Calculations on AlH₂(CH₃) on the Al/Cu-terminated (101) facet of the θ phase of CuAl₂ with rev-vdW-DF2 yield a shortest Al-Cu distance (adsorbate Al, surface Cu) of 2.44 Å, a shortest bond from adsorbate Al to surface Al of 2.76 Å, a shortest H-Al distance (adsorbate H, surface Al) of 1.76 Å, a d_Al–C of the adsorbed species of 1.96 Å, a d_C–H of the adsorbed species of 1.10 Å and a max. Al-H bond length (adsorbate) of 1.75 Å.
With rev-vdW-DF2, we obtain for AlI₄ adsorbed on η2-CuAl(001) terminated by Al and Cu (axes b < c < a) (remark: some starts fell apart, so it may be short-lived) a shortest Al-Cu distance (adsorbate Al, surface Cu) of 2.35 Å, a shortest I-Al distance (adsorbate I, surface Al) of 2.71 Å and a max. Al-I bond length (adsorbate) of 2.94 Å.